BaZnGa (C2/m) | GGA-PBEsol | average distance from each atom to its closest neighbor: 2.865 Å | lattice constant a: 10.91 Å | lattice parameter b: 4.877 Å | unit-cell edge length c: 7.372 Å | β (conventional cell): 131.8 deg | mean distance between the gallium site and the 4 closest atoms: 2.740 Å
GaAl3BP5 (R3m), fixed GaAl3BAs5 cell | r²SCAN | average distance from each atom to its closest neighbor: 2.324 Å | average P-site bond length (first coordination sphere): 2.390 Å
ZnN6 (P2_1/c), +2% (001) biaxial strain, out-of-plane dimension fixed | r2SCAN+D3(BJ) | average distance from each atom to its closest neighbor: 1.281 Å | distance from zinc to the closest atom in its first coordination shell: 1.993 Å | largest Zn–ligand distance in the first coordination shell: 2.037 Å
Zr4W (I4/m), fixed Ta4W cell | r²SCAN | average distance from each atom to its closest neighbor: 2.737 Å | mean distance between the zirconium site and the 14 closest atoms: 3.036 Å